Q: What does r2SCAN meta-GGA give for Ca5YIr2 (#13)?
A: The Ir Bader charge is -3.19 e.